Computed values

Al3GaS4Te2 [Cm] by SevenNet-0 (machine-learned potential) → Hill shear modulus 13.91 GPa, VRH-averaged elastic modulus E 35.49 GPa, Poisson's ratio (Voigt–Reuss–Hill average) 0.276, longitudinal sound velocity v_l (polycrystalline) 3.623 km/s, v_t (polycrystal) 2.015 km/s, Debye temperature Θ_D from the average sound velocity 225.8 K
Ag2Cd2I3Cl3 [Cm, no. 8] by DD-RSH-CAM → calculated band-gap energy 3.1 eV
InGeTe2 [R-3m, no. 166], ε_biax = +3% in the (0001) plane by r2SCAN meta-GGA → ab-plane ρ × λ 16.95 10⁻¹⁶ Ω m², bulk resistivity × MFP, c direction 13.54 10⁻¹⁶ Ω m², strain-induced change in total energy 10.32 meV/atom, half-trace of the in-plane stress tensor (compression negative) 1.864 GPa
RbTlGeCl5Br [Imm2, no. 44] by r2SCAN meta-GGA → lowest zone-center optical phonon frequency (negative if imaginary) 25.10 cm^-1, one-third of the trace of the high-frequency dielectric tensor 3.357, direction-averaged n(0) 1.832